Relaxed structures from a DFT study of CH3F adsorbed on Hf/N-terminated HfN(100)

They can include metastable forms and reference structures, such as a clean host or a free molecule. Learned potentials proposed many of the starting structures, and made any amorphous part.

A slab (CFH3Hf40N40), relaxed in rev-vdW-DF2 with the first 40 atoms held:
85
Lattice="10.1277 0 0 0 10.1277 0 0 0 25" pbc="T T F"
N 0.01 0 6
Hf 5.074 0 6
N 3.048 1.013 6
Hf 8.112 1.013 6
Hf 1.023 2.026 6
N 6.087 2.026 6
Hf 4.061 3.038 6
N 9.125 3.038 6
N 2.035 4.051 6
Hf 7.099 4.051 6
Hf 0.01 5.064 6
N 5.074 5.064 6
Hf 3.048 6.077 6
N 8.112 6.077 6
N 1.023 7.089 6
Hf 6.087 7.089 6
N 4.061 8.102 6
Hf 9.125 8.102 6
Hf 2.035 9.115 6
N 7.099 9.115 6
Hf 0.01 0 8.265
N 5.074 0 8.265
Hf 3.048 1.013 8.265
N 8.112 1.013 8.265
N 1.023 2.026 8.265
Hf 6.087 2.026 8.265
N 4.061 3.038 8.265
Hf 9.125 3.038 8.265
Hf 2.035 4.051 8.265
N 7.099 4.051 8.265
N 0.01 5.064 8.265
Hf 5.074 5.064 8.265
N 3.048 6.077 8.265
Hf 8.112 6.077 8.265
Hf 1.023 7.089 8.265
N 6.087 7.089 8.265
Hf 4.061 8.102 8.265
N 9.125 8.102 8.265
N 2.035 9.115 8.265
Hf 7.099 9.115 8.265
N 0.009 0 10.545
Hf 5.073 -0.001 10.529
N 3.049 1.014 10.548
Hf 8.12 1.009 10.532
Hf 1.019 2.018 10.537
Hf 4.059 3.041 10.529
Hf 7.097 4.05 10.528
Hf 0.01 5.064 10.529
Hf 3.05 6.078 10.529
Hf 6.087 7.088 10.529
Hf 9.129 8.11 10.532
Hf 2.028 9.119 10.537
N 6.089 2.024 10.555
N 9.124 3.039 10.554
N 2.033 4.05 10.557
N 5.074 5.064 10.555
N 8.114 6.079 10.556
N 1.023 7.089 10.554
N 4.059 8.104 10.557
N 7.099 9.115 10.553
Hf 0.007 -0.001 12.743
Hf 3.056 1.015 12.703
Hf 6.086 2.027 12.713
Hf 9.123 3.042 12.711
Hf 2.037 4.054 12.716
Hf 5.074 5.064 12.716
Hf 8.111 6.076 12.713
Hf 1.022 7.085 12.712
Hf 4.063 8.101 12.716
Hf 7.096 9.115 12.71
N 8.108 1.015 12.842
N 7.1 4.051 12.85
N 0.009 5.065 12.85
N 3.048 6.076 12.85
N 6.087 7.09 12.85
N 9.123 8.099 12.843
N 5.075 0.001 12.85
N 1.024 2.026 12.859
N 4.062 3.039 12.85
N 2.037 9.116 12.859
F 10.098 10.119 15.151
H 1.314 1.426 15.715
H 1.909 9.838 15.738
C 1.075 0.385 15.971
H 0.744 0.283 17.01

A slab (CFH3Hf40N40), relaxed in rev-vdW-DF2 with the first 40 atoms held:
85
Lattice="10.1277 0 0 0 10.1277 0 0 0 25" pbc="T T F"
N 0.01 0 6
Hf 5.074 0 6
N 3.048 1.013 6
Hf 8.112 1.013 6
Hf 1.023 2.026 6
N 6.087 2.026 6
Hf 4.061 3.038 6
N 9.125 3.038 6
N 2.035 4.051 6
Hf 7.099 4.051 6
Hf 0.01 5.064 6
N 5.074 5.064 6
Hf 3.048 6.077 6
N 8.112 6.077 6
N 1.023 7.089 6
Hf 6.087 7.089 6
N 4.061 8.102 6
Hf 9.125 8.102 6
Hf 2.035 9.115 6
N 7.099 9.115 6
Hf 0.01 0 8.265
N 5.074 0 8.265
Hf 3.048 1.013 8.265
N 8.112 1.013 8.265
N 1.023 2.026 8.265
Hf 6.087 2.026 8.265
N 4.061 3.038 8.265
Hf 9.125 3.038 8.265
Hf 2.035 4.051 8.265
N 7.099 4.051 8.265
N 0.01 5.064 8.265
Hf 5.074 5.064 8.265
N 3.048 6.077 8.265
Hf 8.112 6.077 8.265
Hf 1.023 7.089 8.265
N 6.087 7.089 8.265
Hf 4.061 8.102 8.265
N 9.125 8.102 8.265
N 2.035 9.115 8.265
Hf 7.099 9.115 8.265
Hf 5.077 0.007 10.537
N 3.047 1.012 10.548
Hf 8.105 1.016 10.532
Hf 1.023 2.026 10.529
N 6.088 2.026 10.545
Hf 4.069 3.034 10.537
Hf 7.095 4.044 10.532
Hf 0.009 5.066 10.529
Hf 3.047 6.075 10.529
Hf 6.086 7.09 10.529
Hf 9.127 8.103 10.528
Hf 2.037 9.113 10.529
N 0.007 0.002 10.555
N 9.125 3.039 10.553
N 2.038 4.049 10.557
N 5.074 5.064 10.554
N 8.11 6.074 10.556
N 1.023 7.089 10.555
N 4.063 8.104 10.557
N 7.1 9.115 10.554
Hf 3.041 1.011 12.703
Hf 6.089 2.026 12.743
Hf 9.129 3.038 12.71
Hf 2.034 4.053 12.716
Hf 5.075 5.069 12.712
Hf 8.114 6.077 12.713
Hf 1.023 7.09 12.716
Hf 4.059 8.1 12.716
Hf 7.101 9.111 12.711
Hf 0.011 10.127 12.713
N 8.116 1.011 12.842
N 7.102 4.055 12.842
N 0.01 5.064 12.85
N 3.048 6.077 12.85
N 6.087 7.088 12.85
N 9.124 8.102 12.85
N 5.073 -0.001 12.859
N 1.021 2.025 12.851
N 4.059 3.038 12.858
N 2.034 9.114 12.85
F 6.125 2.038 15.151
H 4.783 0.603 15.716
H 4.187 2.319 15.738
C 5.021 1.644 15.971
H 5.353 1.747 17.01

A slab (CFH3Hf40N40), relaxed in rev-vdW-DF2 with the first 40 atoms held:
85
Lattice="10.1277 0 0 0 10.1277 0 0 0 25" pbc="T T F"
N 0.01 0 6
Hf 5.074 0 6
N 3.048 1.013 6
Hf 8.112 1.013 6
Hf 1.023 2.026 6
N 6.087 2.026 6
Hf 4.061 3.038 6
N 9.125 3.038 6
N 2.035 4.051 6
Hf 7.099 4.051 6
Hf 0.01 5.064 6
N 5.074 5.064 6
Hf 3.048 6.077 6
N 8.112 6.077 6
N 1.023 7.089 6
Hf 6.087 7.089 6
N 4.061 8.102 6
Hf 9.125 8.102 6
Hf 2.035 9.115 6
N 7.099 9.115 6
Hf 0.01 0 8.265
N 5.074 0 8.265
Hf 3.048 1.013 8.265
N 8.112 1.013 8.265
N 1.023 2.026 8.265
Hf 6.087 2.026 8.265
N 4.061 3.038 8.265
Hf 9.125 3.038 8.265
Hf 2.035 4.051 8.265
N 7.099 4.051 8.265
N 0.01 5.064 8.265
Hf 5.074 5.064 8.265
N 3.048 6.077 8.265
Hf 8.112 6.077 8.265
Hf 1.023 7.089 8.265
N 6.087 7.089 8.265
Hf 4.061 8.102 8.265
N 9.125 8.102 8.265
N 2.035 9.115 8.265
Hf 7.099 9.115 8.265
Hf 5.077 0.008 10.532
Hf 8.105 1.017 10.532
Hf 1.023 2.026 10.529
N 6.087 2.025 10.545
Hf 4.068 3.035 10.537
Hf 7.095 4.044 10.537
Hf 0.009 5.065 10.529
N 5.073 5.065 10.548
Hf 3.046 6.075 10.529
Hf 6.087 7.089 10.529
Hf 9.127 8.103 10.529
Hf 2.037 9.113 10.528
N 0.008 0.002 10.556
N 3.048 1.012 10.554
N 9.126 3.039 10.554
N 2.037 4.049 10.557
N 8.111 6.074 10.557
N 1.022 7.09 10.555
N 4.063 8.105 10.555
N 7.1 9.115 10.553
Hf 3.045 1.011 12.711
Hf 6.087 2.023 12.743
Hf 9.13 3.038 12.712
Hf 2.033 4.053 12.716
Hf 5.072 5.071 12.703
Hf 8.114 6.079 12.716
Hf 1.023 7.089 12.716
Hf 4.06 8.102 12.713
Hf 7.099 9.111 12.71
Hf 0.011 10.126 12.713
N 8.116 1.01 12.842
N 1.022 2.025 12.85
N 0.011 5.064 12.85
N 9.125 8.102 12.85
N 2.035 9.116 12.85
N 5.072 10.124 12.842
N 4.06 3.04 12.859
N 7.099 4.053 12.859
N 3.048 6.078 12.85
N 6.086 7.091 12.851
F 6.097 1.988 15.151
H 4.695 3.362 15.723
H 6.422 3.922 15.728
C 5.733 3.103 15.97
H 5.836 2.773 17.01

A slab (CFH3Hf40N40), relaxed in rev-vdW-DF2 with the first 40 atoms held:
85
Lattice="10.1277 0 0 0 10.1277 0 0 0 25" pbc="T T F"
N 0.01 0 6
Hf 5.074 0 6
N 3.048 1.013 6
Hf 8.112 1.013 6
Hf 1.023 2.026 6
N 6.087 2.026 6
Hf 4.061 3.038 6
N 9.125 3.038 6
N 2.035 4.051 6
Hf 7.099 4.051 6
Hf 0.01 5.064 6
N 5.074 5.064 6
Hf 3.048 6.077 6
N 8.112 6.077 6
N 1.023 7.089 6
Hf 6.087 7.089 6
N 4.061 8.102 6
Hf 9.125 8.102 6
Hf 2.035 9.115 6
N 7.099 9.115 6
Hf 0.01 0 8.265
N 5.074 0 8.265
Hf 3.048 1.013 8.265
N 8.112 1.013 8.265
N 1.023 2.026 8.265
Hf 6.087 2.026 8.265
N 4.061 3.038 8.265
Hf 9.125 3.038 8.265
Hf 2.035 4.051 8.265
N 7.099 4.051 8.265
N 0.01 5.064 8.265
Hf 5.074 5.064 8.265
N 3.048 6.077 8.265
Hf 8.112 6.077 8.265
Hf 1.023 7.089 8.265
N 6.087 7.089 8.265
Hf 4.061 8.102 8.265
N 9.125 8.102 8.265
N 2.035 9.115 8.265
Hf 7.099 9.115 8.265
Hf 8.116 1.02 10.537
Hf 1.015 2.029 10.532
N 6.086 2.025 10.548
Hf 4.062 3.039 10.529
N 9.126 3.039 10.545
Hf 7.107 4.047 10.537
Hf 0.006 5.057 10.532
Hf 3.048 6.079 10.529
Hf 6.085 7.088 10.529
Hf 9.125 8.103 10.529
Hf 2.038 9.116 10.528
Hf 5.076 10.126 10.529
N 0.011 0 10.554
N 3.046 1.015 10.555
N 2.035 4.052 10.553
N 5.076 5.062 10.557
N 8.112 6.077 10.554
N 1.021 7.087 10.556
N 4.061 8.102 10.555
N 7.102 9.117 10.557
Hf 3.049 1.012 12.713
Hf 6.079 2.024 12.703
Hf 9.128 3.039 12.743
Hf 2.039 4.051 12.71
Hf 5.072 5.066 12.716
Hf 8.113 6.082 12.712
Hf 1.024 7.09 12.713
Hf 4.061 8.103 12.716
Hf 7.098 9.112 12.717
Hf 0.012 10.124 12.711
N 1.026 2.024 12.843
N 0.013 5.068 12.842
N 3.048 6.076 12.85
N 6.087 7.09 12.85
N 9.126 8.101 12.85
N 2.035 9.115 12.85
N 5.073 0 12.85
N 8.111 1.012 12.859
N 4.06 3.038 12.851
N 7.098 4.051 12.859
F 9.163 3.055 15.152
H 7.815 1.627 15.721
H 7.224 3.344 15.728
C 8.054 2.669 15.97
H 8.382 2.779 17.01

A slab (CFH3Hf40N40), relaxed in rev-vdW-DF2 with the first 40 atoms held:
85
Lattice="10.1277 0 0 0 10.1277 0 0 0 25" pbc="T T F"
N 0.01 0 6
Hf 5.074 0 6
N 3.048 1.013 6
Hf 8.112 1.013 6
Hf 1.023 2.026 6
N 6.087 2.026 6
Hf 4.061 3.038 6
N 9.125 3.038 6
N 2.035 4.051 6
Hf 7.099 4.051 6
Hf 0.01 5.064 6
N 5.074 5.064 6
Hf 3.048 6.077 6
N 8.112 6.077 6
N 1.023 7.089 6
Hf 6.087 7.089 6
N 4.061 8.102 6
Hf 9.125 8.102 6
Hf 2.035 9.115 6
N 7.099 9.115 6
Hf 0.01 0 8.265
N 5.074 0 8.265
Hf 3.048 1.013 8.265
N 8.112 1.013 8.265
N 1.023 2.026 8.265
Hf 6.087 2.026 8.265
N 4.061 3.038 8.265
Hf 9.125 3.038 8.265
Hf 2.035 4.051 8.265
N 7.099 4.051 8.265
N 0.01 5.064 8.265
Hf 5.074 5.064 8.265
N 3.048 6.077 8.265
Hf 8.112 6.077 8.265
Hf 1.023 7.089 8.265
N 6.087 7.089 8.265
Hf 4.061 8.102 8.265
N 9.125 8.102 8.265
N 2.035 9.115 8.265
Hf 7.099 9.115 8.265
Hf 5.075 -0.001 10.529
Hf 8.114 1.014 10.529
Hf 1.024 2.024 10.528
Hf 4.065 3.046 10.532
Hf 7.092 4.055 10.532
Hf 0.01 5.064 10.529
N 5.074 5.063 10.546
Hf 3.055 6.073 10.537
Hf 6.083 7.082 10.537
N 4.06 8.103 10.548
Hf 9.123 8.104 10.529
Hf 2.034 9.113 10.529
N 0.01 0 10.555
N 3.05 1.015 10.555
N 6.087 2.026 10.553
N 9.123 3.04 10.556
N 2.035 4.05 10.554
N 8.113 6.077 10.554
N 1.024 7.087 10.557
N 7.098 9.113 10.557
Hf 0.01 0 12.716
Hf 3.047 1.012 12.713
Hf 6.087 2.022 12.71
Hf 9.126 3.037 12.713
Hf 2.032 4.049 12.711
Hf 5.075 5.061 12.743
Hf 8.117 6.076 12.712
Hf 1.02 7.091 12.716
Hf 4.059 8.11 12.703
Hf 7.101 9.117 12.716
N 8.112 1.013 12.85
N 1.023 2.026 12.85
N 4.059 3.035 12.843
N 7.103 4.049 12.842
N 0.009 5.063 12.85
N 9.126 8.102 12.85
N 5.074 0.001 12.851
N 3.048 6.078 12.859
N 6.086 7.091 12.859
N 2.035 9.116 12.85
F 5.089 5.026 15.151
H 3.674 6.384 15.729
H 5.394 6.964 15.726
C 4.715 6.138 15.972
H 4.828 5.809 17.011
